First-principles data

Formula; Symmetry; System; Functional; Remark; Result
Mg2Hg2Se3Te; P3m1; +2% biaxial strain in the (0001) plane, other dimensions held; DFT-r2SCAN; without LO-TO splitting; top optical phonon 293 cm-1
HfTi2Ag3; P4/mmm; on the lattice of HfTi2Zn3; DFT-r2SCAN; -; lowest optical phonon at the zone centre (negative if imaginary) 93.90 cm⁻¹